DFT results

PBE predicts that CHfNTi (P4/mmm) has a density of states N(E) averaged over approximately EF ± 0.2 eV of 0.302 states/eV per atom, a Fermi velocity averaged over the Fermi surface of 6.572 10⁵ m/s, a G_VRH of 197.1 GPa, an isotropic Young's modulus in the Voigt–Reuss–Hill (VRH) scheme of 471.0 GPa, a stiffness matrix element C11 of 492.9 GPa and a stiffness matrix element C12 of 134.7 GPa.